Task: estimate the r²SCAN+rVV10 result for the reaction Ru(EtCp)2 → C14H17Ru* + H* (by C-H scission; Ru(EtCp)2 = bis(ethylcyclopentadienyl)ruthenium) at a full inhibitor layer of pinacolborane (bound by HBpin → BC6H12O2* + ½ H2; 2.5 per nm²), less one molecule per cell, on clean Ru(0001) (1.57 nm² cell) (remark: not checked against measurements; an unconfirmed saddle).
Answer: ΔE<sub>TS</sub> (vs. separated reactants) -0.48 eV, activation energy E<sub>a</sub> referenced to the adsorbed state 0.10 eV and E<sub>TS</sub>(inhibited) − E<sub>TS</sub>(uninhibited), each at its best site 1.81 eV

Task: estimate the transition-state theory on optB88-vdW//r²SCAN+rVV10 result for H2 adsorbed on a full inhibitor layer of N,N-dimethylaniline (bound by PhNMe2 → C8H10N* + ½ H2; 2.2 per nm²) on bare TiN(100) (1.78 nm² cell, gas at 10 Pa) (remark: r2SCAN+rVV10 missed its lab check on layers' densities and losses).
Answer: log10(equilibrium coverage) of the molecularly adsorbed species at 250 °C, as a fraction of sites and with reactions neglected -7.3

Q: What does transition-state theory on r²SCAN+rVV10 give for the reaction O-[C3H9Si]* + Co(iPr-amd)2 → O-Co(iPr-amd)* + [C3H9Si]iPr-amd (Co(iPr-amd)2 = bis(N,N'-diisopropylacetamidinato)cobalt) at a full inhibitor layer of (dimethylamino)trimethylsilane (bound by SiMe3(NMe2) + H* → SiC3H9* + C2H7N; 2.8 per nm²), less one molecule per cell, on amorphous SiO<sub>2</sub> with 4.1 OH/nm² (1.45 nm² cell, gas at 10 Pa) (remark: not checked against measurements; a higher saddle may lie on the way; an unconfirmed saddle; one patch of a glass that a learned potential made; the separated products may be too high; the slab has a lower form; with estimated vibrations)?
A: The log10 of the net rate per site in s⁻¹ at 150 °C, for this reaction in the absence of competing ones is -35.5, the log10 of the net rate per site in s⁻¹ at 250 °C, for this reaction in the absence of competing ones is -29.7 and the log10 of the net rate per site in s⁻¹ at 350 °C, for this reaction in the absence of competing ones is -25.8.

Task: estimate the transition-state theory on rev-vdW-DF2//r²SCAN+rVV10 result for the reaction [C6H6N]* + RuCpEt(CO)2 → Et* + [C6H6N]Ru(C5H5)(CO)2 (RuCpEt(CO)2 = dicarbonyl(cyclopentadienyl)(ethyl)ruthenium) at a full inhibitor layer of aniline (bound by aniline → C6H6N* + ½ H2; 5.4 per nm²), less one molecule per cell, on clean Cu(111) (1.48 nm² cell, gas at 10 Pa) (remark: not checked against measurements; a lower path may exist; a surface atom is drawn up, over an unknown barrier; from a constrained structure, not a true saddle; the final products' energy is unknown; with estimated vibrations).
Answer: log10 of the net rate per site in s⁻¹ at 150 °C, for this reaction in the absence of competing ones -44.1, log10 of the net rate per site in s⁻¹ at 250 °C, for this reaction in the absence of competing ones -36.0 and log10 of the net rate per site in s⁻¹ at 350 °C, for this reaction in the absence of competing ones -30.5

Q: What does transition-state theory on rev-vdW-DF2//r²SCAN+rVV10 give for the reaction MoF6 → MoF6* (between the inhibitors) at a full inhibitor layer of butanal (bound by butanal → C4H7O* + ½ H2; 5.9 per nm²), less one molecule per cell, on bare Mo(110) (1.54 nm² cell, gas at 10 Pa) (remark: not checked against measurements; from a constrained structure, not a true saddle; other bonds change too; the adsorbed precursor is ionized, so this holds only at about one per cell; the top may be a constrained point on the way into the layer; with estimated vibrations)?
A: The log10 of the net rate per site in s⁻¹ at 250 °C, for this reaction in the absence of competing ones is 4.1, the log10 of the net rate per site in s⁻¹ at 400 °C, for this reaction in the absence of competing ones is 2.2 and the log10 of the net rate per site in s⁻¹ at 550 °C, for this reaction in the absence of competing ones is -0.4.

Task: estimate the r²SCAN+rVV10 result for W(CO)6 adsorbed on a full inhibitor layer of aniline (bound by aniline → C6H6N* + ½ H2; 2.7 per nm²), less one molecule per cell, on clean W(110) (1.48 nm² cell) (remark: not checked against measurements).
Answer: E<sub>ads</sub> of the molecule (negative = bound) -0.63 eV

Task: estimate the rev-vdW-DF2//r²SCAN+rVV10 result for the reaction [C4H9S]* + Ru(tmm)(CO)3 → [C4H9S]Ru(tmm)(CO)2* + CO (Ru(tmm)(CO)3 = tricarbonyl(trimethylenemethane)ruthenium) at a full inhibitor layer of butanethiol (bound by BuSH + F* → C4H9S* + HF; 4.2 per nm²) on a-HfO<sub>2</sub> surface covered with fluorine at 6.7 atoms/nm² (1.19 nm² cell) (remark: not checked against measurements; an unconfirmed saddle; one patch of a glass that a learned potential made; the slab has a lower form).
Answer: ΔE<sub>TS</sub> (vs. separated reactants) 1.76 eV and activation energy E<sub>a</sub> referenced to the adsorbed state 2.36 eV

Task: estimate the transition-state theory on HSE06-D3(BJ)//r²SCAN+rVV10 result for H2 adsorbed on β-Si3N4(0001) with 6.0 OH and 6.0 NH per nm², carrying the product of O-H* + Ru(dmpd)2 → O-Ru(dmpd)* + Hdmpd (1.50 nm² cell, gas at 10 Pa) (remark: not checked against measurements; the precursor's own reaction is doubtful; the slab has a lower form).
Answer: log10(equilibrium coverage) of the molecularly adsorbed species at 250 °C, as a fraction of sites and with reactions neglected -8.7

Q: What does transition-state theory on optB88-vdW//r²SCAN+rVV10 give for the reaction O-H* + Hf(NMe2)4 → O-Hf(NMe2)3* + HNMe2 (Hf(NMe2)4 = tetrakis(dimethylamido)hafnium) at a full inhibitor layer of acetylacetone (enol) (bound by Hacac + OH* → C5H7O2* + H2O; 2.5 per nm²), less one molecule per cell, on disordered RuO2 layer on Ru(0001), with 3.8 OH per nm² (a model of ruthenium's native oxide) (1.57 nm² cell, gas at 10 Pa) (remark: not checked against measurements; an unconfirmed saddle; its electronic state is in doubt; one patch of a glass that a learned potential made; other bonds change too; with estimated vibrations)?
A: The log10 of the net rate per site in s⁻¹ at 150 °C, for this reaction in the absence of competing ones is 4.1, the log10 of the net rate per site in s⁻¹ at 250 °C, for this reaction in the absence of competing ones is 4.1 and the log10 of the net rate per site in s⁻¹ at 350 °C, for this reaction in the absence of competing ones is 4.0.

Task: estimate the optB88-vdW//r²SCAN+rVV10 result for the reaction CoCp(CO)2 → Co(CO)2* + C5H5* (CoCp(CO)2 = dicarbonyl(cyclopentadienyl)cobalt) on clean Co(0001) (0.84 nm² cell) (remark: r2SCAN+rVV10 missed its lab check on barriers; a higher saddle may lie on the way; a lower path may exist; a structure isn't fully relaxed; an unconfirmed saddle; other bonds change too).
Answer: activation energy E<sub>a</sub> referenced to the adsorbed state 0.37 eV, ΔE<sub>TS</sub> (vs. separated reactants) -2.08 eV and largest barrier from a minimum on the path itself 0.03 eV

Q: What does transition-state theory on r²SCAN+rVV10 give for H2 adsorbed on a full inhibitor layer of ethanol (bound by EtOH + OH* → C2H5O* + H2O; 5.7 per nm²) on wurtzite-type CoO(0001) surface with a bridging OH coverage of 5.7 nm⁻² (model of the native oxide of Co) (1.40 nm² cell, gas at 10 Pa) (remark: this method missed its lab check on layers' densities and losses; includes a rearrangement of the surface; the reference surface relaxed to a lower form)?
A: The log10(equilibrium coverage) of the molecularly adsorbed species at 250 °C, as a fraction of sites and with reactions neglected is -8.9.

Q: What does transition-state theory on optB88-vdW//r²SCAN+rVV10 give for the reaction O-[C10H23Si]* + MoO2Cl2 → O-MoOCl2(O[C10H23Si])* at a full inhibitor layer of (dimethylamino)dimethyl(octyl)silane (bound by SiMe2(nOct)(NMe2) + H* → SiC10H23* + C2H7N; 2.7 per nm²), less one molecule per cell, on amorphous Al<sub>2</sub>O<sub>3</sub> with 7.2 OH/nm² (1.11 nm² cell, gas at 10 Pa) (remark: not checked against measurements; one patch of a glass that a learned potential made; the product can fall back, so it assumes a further step that takes 1 s; the slab has a lower form; with estimated vibrations)?
A: The log10 of the net rate per site in s⁻¹ at 250 °C, for this reaction in the absence of competing ones is -7.2, the log10 of the net rate per site in s⁻¹ at 400 °C, for this reaction in the absence of competing ones is -8.9 and the log10 of the net rate per site in s⁻¹ at 550 °C, for this reaction in the absence of competing ones is -10.1.

Task: estimate the r²SCAN+rVV10 result for the reaction N-H* + Ru(EtCp)2 → N-Ru(EtCp)* + EtCpH (Ru(EtCp)2 = bis(ethylcyclopentadienyl)ruthenium) at a full inhibitor layer of butanethiol (bound by BuSH + NH2* → C4H9S* + NH3; 3.4 per nm²), less one molecule per cell, on Si(100)-(2×1) surface with one NH<sub>2</sub> and one H per dimer and all NH<sub>2</sub> groups aligned on one side of the row (1.18 nm² cell) (remark: not checked against measurements; crowded by its periodic images).
Answer: activation energy E<sub>a</sub> referenced to the adsorbed state 3.39 eV

Q: What does rev-vdW-DF2//r²SCAN+rVV10 give for an inhibitor layer of butanethiol (bound by BuSH → C4H9S* + H*, opening a bond of the surface) on Si<sub>0.5</sub>Ge<sub>0.5</sub>(100) with Si-OH and Ge-H on every dimer, zigzagging between the two sides of the row (1.22 nm² cell) (remark: r2SCAN+rVV10 missed its lab check on layers' densities and losses; one more molecule would fit; this layer may not form)?
A: The number of molecules per unit area at saturation (until sites run out or further molecules gain over 0.5 eV less than the first) is 1.6 molecules per nm².

Q: What does optB88-vdW//r²SCAN+rVV10 give for the reaction O-H* + Hf(NMe2)4 → O-Hf(NMe2)3* + HNMe2 (Hf(NMe2)4 = tetrakis(dimethylamido)hafnium) at a full inhibitor layer of butanethiol (bound by BuSH + OH* → C4H9S* + H2O; 5.8 per nm²) on hydroxylated (0001) surface of hexagonal La<sub>2</sub>O<sub>3</sub> with 10.0 OH groups per nm² (1.20 nm² cell) (remark: not checked against measurements; from a constrained structure, not a true saddle; the slab has a lower form; the surface has many forms, and lower ones may exist)?
A: The ΔE<sub>TS</sub> (vs. separated reactants) is 10.93 eV, the activation energy E<sub>a</sub> referenced to the adsorbed state is 11.79 eV and the E<sub>TS</sub>(inhibited) − E<sub>TS</sub>(uninhibited), each at its best site is 12.53 eV.

Q: What does HSE06-D3(BJ)//r²SCAN+rVV10 give for the reaction O-H* + Ru(EtCp)2 → O-Ru(EtCp)* + EtCpH (Ru(EtCp)2 = bis(ethylcyclopentadienyl)ruthenium) on GaN(0001) slab in which three of every four top gallium atoms carry OH and the fourth carries H<sub>2</sub>O (1.05 nm² cell) (remark: not checked against measurements; the polar slab has an unscreened field; the slab has a lower form)?
A: The E(adsorbed products) − E(separated reactants) is 0.93 eV and the net reaction energy with reactants and products at infinite separation is 0.77 eV.